First-principles data

| Formula | System | Theory | Remark | ¹⁷O C_Q [MHz] | Asymmetry η_Q of the quadrupole coupling tensor |
|---|---|---|---|---|---|
| a-InGaZnO4 | O atom (of a hydroxyl; neighbours Ga at 1.90 Å (which has 4 O), In at 2.29 Å (5 O); H at 0.985 Å; 0.98 Å from the defect) at interstitial H (charge +1; as a hydroxyl; nearest metals Ga at 2.4 Å, Zn at 2.5 Å, In at 2.7 Å, Ga at 2.8 Å and In at 3.1 Å) | HSE06 on r²SCAN geometries | such values missed their lab check; a learned potential made the glass | 6.28 | 0.49 |